First-principles data

orthorhombic S3 Sn2 Te1 (Pmc21, no. 26)
functional: PBE+D3(BJ)
E_form: -0.38 eV/atom

trigonal Au2 Li1 Mg3 (P-3m1, no. 164)
functional: WC
remark: doubtful: it includes the strain energy of another functional's geometry
E_form: -0.54 eV/atom

monoclinic Mo1 Re1 S3 Se1 (Pm, no. 6), nanosheet, 1 ML
functional: LDA
remark: doubtful: it includes the strain energy of another functional's geometry
E_form: -0.67 eV/atom

Mo1 S8 Ta2 W1, nanosheet
functional: PBEsol
E_form: -1.00 eV/atom

cubic Ge3 Si4 Sn1 (Pm-3m, no. 221)
functional: PBEsol
E_form: 0.32 eV/atom

tetragonal Be2 Ge1 Li1 Pb1 (P4/nmm, no. 129)
functional: PBEsol
remark: doubtful: it includes the strain energy of another functional's geometry
E_form: 0.19 eV/atom

orthorhombic Ge2 Pt1 Zr1 (Pmn21, no. 31)
functional: PBE
remark: doubtful: it includes the strain energy of another functional's geometry
E_form: -0.56 eV/atom

SrCaSi4 (P2/c)
functional: PET-OMAD-S (machine-learned potential)
E_form: -0.42 eV/atom

tetragonal Al1 Pt1 (P4/mmm, no. 123)
functional: PBEsol
remark: doubtful: it includes the strain energy of another functional's geometry
E_form: -0.94 eV/atom
expt.: Al1 Pt1 (P213): formation enthalpy -47.95 kcal/mol (298 K)

Cd3HgSeTe3 (Cm)
functional: SCAN
remark: doubtful: it includes the strain energy of another functional's geometry
E_form: -0.43 eV/atom

Pb2SnSeTe2 (P-3m1)
functional: optB88-vdW
remark: doubtful: it includes the strain energy of another functional's geometry
E_form: -0.45 eV/atom

In8AsPSb6 (Imm2)
functional: PBE
E_form: -0.12 eV/atom

InGa2Al2P5 (Pm)
functional: PBE+D3(BJ)
remark: doubtful: it includes the strain energy of another functional's geometry
E_form: -0.41 eV/atom

hexagonal Rb1 Sn3 (P63/mmc, no. 194)
functional: PET-MAD-S 1.6 (machine-learned potential)
E_form: -0.19 eV/atom

hexagonal As1 Ca4 Cd4 Cl4 P3 (P-6m2, no. 187)
functional: PBE+D4
E_form: -1.09 eV/atom

1T-tantalum(IV) sulfide (P-3m1, no. 164), nanosheet, 1 ML
functional: LDA
E_form: -1.16 eV/atom

monoclinic soda ash
functional: PBE
E_form: -1.76 eV/atom
expt.: formation enthalpy -1133 kJ/mol, or -1.957 eV/atom (298 K)

zinc-blende SiGe (F-43m, no. 216)
functional: MACE-MPA-0 (machine-learned potential)
E_form: 0.03 eV/atom

monoclinic As1 Ga3 P2 (Cc, no. 9)
functional: PET-MAD-S 1.6 (machine-learned potential)
E_form: -0.49 eV/atom

orthorhombic Al1 In1 P2 (Pmc21, no. 26)
functional: PET-OMat-S+D3(BJ) (machine-learned potential)
E_form: -0.38 eV/atom

tetragonal O4 Sn1 Zr1 (I41/a, no. 88)
functional: PBEsol
E_form: -2.59 eV/atom

monoclinic Mo1 Nb1 S4 (Cm, no. 8)
functional: PET-MAD-S 1.6 (machine-learned potential)
remark: doubtful: it includes the strain energy of another functional's geometry
E_form: -1.11 eV/atom

spinel zinc indate (Fd-3m, no. 227)
functional: PBE
E_form: -1.51 eV/atom

monoclinic Cd1 Mg1 O3 Zn1 (Cm, no. 8)
functional: PBE
E_form: -1.68 eV/atom